First-principles data

[r2SCAN ΔSCF on r2SCAN+rVV10 geometries] uncovered (111) face of CoSi2 with a terminal silicon–cobalt–silicon trilayer, S atom (bonded to H and C, and to Co of the surface) of intact adsorbed BuSH, coverage = 0.91/nm2 (remark: not checked against measurements): core-level S 2p3/2 binding-energy shift (relative to S bonded to H and C in gaseous BuSH, after adding the adsorbate-free surface's work function) = -0.24 eV, initial-state part of the S 2p3/2 shift (relative to S bonded to H and C in gaseous BuSH, after adding the adsorbate-free surface's work function) = 2.74 eV, final-state (screening) part of the S 2p3/2 shift (relative to S bonded to H and C in gaseous BuSH, after adding the adsorbate-free surface's work function) = -2.98 eV
[RPBE on r2SCAN geometries] amorphous TaN with one Ta atom replaced by Nb, average over sites (remark: not checked against measurements; a learned potential made the glass; sites were chosen for an easy hop of the host's atom): binding energy to a neighboring Ta vacancy (positive = attractive) = -0.08 eV, barrier to jump into a neighbouring Ta vacancy = 1.48 eV, Q − Q_self for the vacancy hop, with Ta as the self-diffusing atom (barrier difference less binding) = -0.10 eV